Mn2Co4GeP (P4/mmm) by r2SCAN meta-GGA => average volume per atom 11.2 Å³/atom
Fe2ZrSi2 (I4/mmm, no. 139) by DFT (PBEsol) => total magnetic moment per atom 0.00 μB/atom
SrBa3O3 (R3m, no. 160) by r2SCAN meta-GGA => D_calc 5.26 g/cm³, energy relative to competing phases 100 meV atom⁻¹, cohesive energy 4.68 eV atom⁻¹, N(E_F) 0.40 per eV per atom
VHfAg2O5 (Pbcn, no. 60) by r2SCAN+U => E_form -2.14 eV atom⁻¹
ZrScCoO5 (P21/c, no. 14) by r2SCAN+U => average volume per atom 10.7 Å³/atom
IrSnS4 (P63/mmc, no. 194) by r2SCAN+rVV10 => D_calc 5.99 g/cm³, energy relative to competing phases 265 meV atom⁻¹, cohesive energy 4.16 eV atom⁻¹, N(E_F) 0.48 per eV per atom
PdNi3Cr3 (C2/m, no. 12) by r2SCAN meta-GGA => total magnetic moment per atom 0.15 μB/atom
ReHgCl6 (C2, no. 5) by r2SCAN+rVV10 => largest atom-resolved magnetic moment 1.75 μB, magnetization 0.00 T, lowest energy among non-FM spin configurations, referenced to FM -40 meV per magnetic atom